Simulation summary

crystal; symmetry; case; method; nearest-neighbor distance of Ga in the bulk [angstrom]; Löwdin charge of Ga in the bulk [e]
Nb; Im-3m; Ga on Nb's site at the 1/2⟨111⟩ edge dislocation, Burgers vector 1/2⟨111⟩, line along ⟨112⟩, glide plane (110), one defect per 8.0 Å of line; DFT-PBEsol; 2.84; -0.81